Calculated properties

RPA@r2SCAN gives Au2Ni [#63] an energy relative to the I4/mmm order of 42.01 meV/atom.
HSE06 hybrid DFT gives Y4Sb3Bi [#65] (remark: doubtful: it includes the strain energy of another functional's geometry) an energy relative to the I4/mmm order of -0.828 meV/atom.
HSE06 hybrid DFT gives CuPd3Mg4 [#47] (remark: doubtful: it includes the strain energy of another functional's geometry) an energy relative to the I4/mmm order of -0.588 meV/atom.
HSE06 hybrid DFT gives PdCo2Fe4Mn [#123] (remark: doubtful: it includes the strain energy of another functional's geometry) an energy relative to the I4/mmm order of 29.33 meV/atom.
HSE06 hybrid DFT predicts that NbW2Al [P4/mmm] (P4/mmm order with 33% unlike pairs) (remark: doubtful: it includes the strain energy of another functional's geometry) has an energy relative to the I4/mmm order of -109.3 meV/atom.
EAM (force field) gives AgPt2 [#63] an energy relative to the I4/mmm order of 56.76 meV/atom.
HSE06 hybrid DFT gives BiSc4Se3 [#47] (remark: doubtful: it includes the strain energy of another functional's geometry) an energy relative to the I4/mmm order of -11.32 meV/atom.
DFT-LDA gives Pd4Cu3Ga [Cmmm] (Cmmm order with 33% unlike pairs) (remark: doubtful: it includes the strain energy of another functional's geometry) an energy relative to the I4/mmm order of 14.50 meV/atom.
PET-OMat-S (machine-learned potential) gives Ta6VFe [Cmmm] an energy relative to the I4/mmm order of -3.383 meV/atom.
SevenNet-0 (machine-learned potential) gives FeAl2V [#119] an energy relative to the I4/mmm order of -47.04 meV/atom.
r2SCANh predicts that BiCa4Te2Br [#66] (remark: doubtful: it includes the strain energy of another functional's geometry) has an energy relative to the I4/mmm order of 18.89 meV/atom.
OFR2 gives CdSn2S3 [#139] (I4mm ordering) (remark: doubtful: it includes the strain energy of another functional's geometry) an energy relative to the I4/mmm order of 0.109 meV/atom.
MACE-MPA-0 (machine-learned potential) predicts that Au6InGe [Cmmm] has an energy relative to the I4/mmm order of 0.678 meV/atom.
BEEF-vdW predicts that SnCdPb2Te4 [#67] (remark: doubtful: it includes the strain energy of another functional's geometry) has an energy relative to the I4/mmm order of -7.908 meV/atom.
MACE-MPA-0 (machine-learned potential) gives MnMoNb6 [#65] an energy relative to the I4/mmm order of -10.13 meV/atom.
MACE-MPA-0 (machine-learned potential) gives PdWV6 [#47] an energy relative to the I4/mmm order of -7.246 meV/atom.
rMS-RPBEl predicts that CuAu2 [#69] (I4mm ordering) (remark: doubtful: it includes the strain energy of another functional's geometry) has an energy relative to the I4/mmm order of 0.132 meV/atom.
r2SCAN+D3(BJ) gives TiSc2N3 [#63] (remark: doubtful) an energy relative to the I4/mmm order of -0.448 meV/atom.